Calculated properties

Y3AlO6 (Cmc21, #36), T/K = 600; r²SCAN; lattice thermal conductivity 2.9 W/(m K); isotopically pure lattice thermal conductivity 2.9 W/(m K); lattice thermal conductivity in 100 nm grains 2.4 W/(m K); lattice thermal diffusivity 0.98 mm²/s; isochoric heat capacity 2.94 MJ/(m³ K); heat capacity weighted anharmonic linewidth percent of frequency 3.9